Simulation summary

DD-RSH-CAM run on HgCa2F6 in Immm, biaxially strained by +2.4% in the (001) plane, cell otherwise fixed finished: calculated minimum direct band gap = 8.609 eV
PET-MAD-S 1.6 (machine-learned potential) run on InZn2AgO4 in I-42m, -2% uniaxial strain parallel to [110] (remark: without LO-TO splitting) finished: maximum zone-center phonon frequency (no LO-TO splitting) = 583 cm^-1